First-principles data

Q: What does HSE06 hybrid DFT give for BaPd2Sb2 (space group I4/mmm)?
A: The computed band gap Eg is 0.00 eV.

Q: What does HSE06 hybrid DFT give for hexagonal K2CaSi2O5(CO3) (space group P6322, no. 182)?
A: The computed band gap Eg is 5.75 eV.

Q: What does HSE06 hybrid DFT give for tetragonal Cu4ZrS4 (space group I-42m, no. 121)?
A: The computed band gap Eg is 2.81 eV.

Task: estimate the HSE06 hybrid DFT result for VCrRuAl (space group F-43m).
Answer: computed band gap Eg 0.00 eV